DFT results

compound; case; functional; remark; adsorption energy penalty vs. the clean surface (positive = weaker binding) [eV]
HI adsorbed on Ru(0001) with an F precoverage of 11.8 nm⁻²; cell cross-section 1.02 nm^2; RPBE//rev-vdW-DF2; "the same calculation in rev-vdW-DF2 missed its lab check on clean surfaces; an adsorbed state may be short-lived"; 0.63
HCO(ads) on Mo(110) with an initial acetylacetonate coverage of 2.3 per nm²; 1.75 nm² cell, acac: acetylacetonate; RPBE//rev-vdW-DF2; "the same calculation in rev-vdW-DF2 missed its lab check on clean surfaces; the layer rearranges into a higher form than its reference, and a lower one may exist; the layer has a lower arrangement that the search missed; the clean surface's cell may differ in width"; 0.56
Ir(CH2CHCH2)3 on NH-precovered Ir(111) (5.6 NH/nm²); cell cross-section 1.61 nm^2; rev-vdW-DF2; "this method missed its lab check on clean surfaces; the layer has a lower arrangement that the search missed; the search may have missed a lower arrangement of the layer; it binds differently on the clean surface"; 0.58
Rh(Me-amd)(CO)2 adsorbed on Rh(111) precovered with 15.9 Zn per nm²; 1.57 nm² cell, Me-amd: N,N'-dimethylacetamidinate; RPBE//rev-vdW-DF2; "the same calculation in rev-vdW-DF2 missed its lab check on clean surfaces; a ligand is bound by another atom than usual"; 1.50
MoOCl4 adsorbed on Si-terminated Mo3Si(110) precovered with 5.2 I per nm²; cell cross-section 1.35 nm^2; RPBE//rev-vdW-DF2; "the same calculation in rev-vdW-DF2 missed its lab check on clean surfaces; it binds differently on the clean surface"; 1.17